According to r2SCAN+rVV10, the (010) surface of LiSrAs in Pnma (9.0 Å film) has a surface formation energy of 0.84 J/m^2.